DFT results

near-interface C dangling bond backed by three Si, SiO<sub>2</sub> on the polar faces of 4H-SiC, model 3, 0.8 Å into the 4H-SiC from interface 2, the C face, (000-1), of 4H-SiC against SiO2, total charge 0, reaction: C• + H2 → C-H + H | LC-ωPBE (remark: one path at one site in one model; the same calculation in HSE06 missed its lab check) | E<sub>TS</sub> − E<sub>IS</sub>: 0.67 eV | reverse energy barrier: 0.70 eV | reaction energy, ΔE: -0.04 eV